Calculated properties

Q: What does LDA give for BiO3Ti (R3m, no. 160)?
A: The density of states N(E) averaged over approximately EF ± 0.2 eV is 0.636 states/eV per atom.

Task: estimate the TPSS result for Ge2Pd2Pt3Si3 (Cmmm, no. 65).
Answer: density of states N(E) averaged over approximately EF ± 0.2 eV 0.348 states/eV per atom

Q: What does PBEsol give for Ge4Ni3Pd (Pm, no. 6) (uniaxially strained by -0.75% along [001])?
A: The density of states N(E) averaged over approximately EF ± 0.2 eV is 0.291 states/eV per atom, the E(ε) − E(0) is 0.334 meV per atom and the uniaxial tensile stress (negative in compression) is -0.924 GPa.

Task: estimate the WC result for AgAlCu2 (F-43m, no. 216).
Answer: density of states N(E) averaged over approximately EF ± 0.2 eV 0.261 states/eV per atom and average band velocity magnitude at EF 12.63 10⁵ m/s

Q: What does PBEsol give for HfTa2N3 (P-3m1)?
A: The density of states N(E) averaged over approximately EF ± 0.2 eV is 0.365 states/eV per atom.

Q: What does PBEsol give for B2 CoAl (Pm-3m)?
A: The density of states N(E) averaged over approximately EF ± 0.2 eV is 0.452 states/eV per atom and the average band velocity magnitude at EF is 3.039 10⁵ m/s.

Task: estimate the LDA result for InSb (P4/mmm, no. 123).
Answer: density of states N(E) averaged over approximately EF ± 0.2 eV 0.502 states/eV per atom and average band velocity magnitude at EF 9.789 10⁵ m/s

Task: estimate the WC+SOC result for CsCl-type CaHg (Pm-3m) (remark: doubtful).
Answer: density of states N(E) averaged over approximately EF ± 0.2 eV 0.632 states/eV per atom and average band velocity magnitude at EF 6.104 10⁵ m/s

Q: What does TPSS give for Li5TiNAs2 (P4/mmm)?
A: The density of states N(E) averaged over approximately EF ± 0.2 eV is 0.143 states/eV per atom.

Task: estimate the PBEsol result for L10 CuNi (P4/mmm, no. 123) (-2.4% (001) biaxial strain, out-of-plane dimension fixed) (remark: doubtful).
Answer: density of states N(E) averaged over approximately EF ± 0.2 eV 1.038 states/eV per atom

Task: estimate the PBE result for GaHf6Sn (P-6m2, no. 187).
Answer: density of states N(E) averaged over approximately EF ± 0.2 eV 0.569 states/eV per atom

Q: What does PBE give for NbReS2Se2 (R3m, no. 160) (under 1 GPa)?
A: The density of states N(E) averaged over approximately EF ± 0.2 eV is 0.549 states/eV per atom.